Simulation summary

Formula	Theory	W-I distance (new bond in the first product) [Å]	W-I Mayer bond order (new bond in the first product)	Hirshfeld charge on the W in the first product [e]	H-F distance (new bond in the second product) [Å]	H-F Mayer bond order (new bond in the second product)
the gas-phase protolysis WOF4 + HI → WOF3I + HF	ωB97X-D3(BJ)	2.61	1.15	0.86	0.93	0.97